| Formula | System | Method | Remark | ETS relative to the gas-phase reactant [eV] |
|---|---|---|---|---|
| cleavage of HI* to H* + I* on Rh(111) with a preadsorbed Cl adlayer of areal density 7.0 nm⁻² | supercell area of 1.01 nm² | RPBE//rev-vdW-DF2 | any barrier to entering the layer is left out | 0.76 |
| reaction [CH3][N]1[SiH]2[N]([CH3])[C]12[CH3]* → [CH3][N]1[Si]2[N]([CH3])[C]12[CH3]* + H* on Ni/Si-terminated NiSi(010) (axes b < a < c) | - | optB88-vdW//rev-vdW-DF2 | the same calculation in rev-vdW-DF2 missed its lab check; it probably has a faster way to split | -2.59 |